Computed values

| compound | symmetry | method | theoretical band gap [eV] |
|---|---|---|---|
| ZnHg3Te4 | I-42m | HSE06 hybrid DFT | 0.41 |
| RuSrO4 | I41/a | r2SCAN meta-GGA | 0.89 |
| Al2BiS4 | P4/nnc | HSE06 hybrid DFT | 3.38 |
| LiGa | Fd-3m | r2SCAN meta-GGA | 0.00 |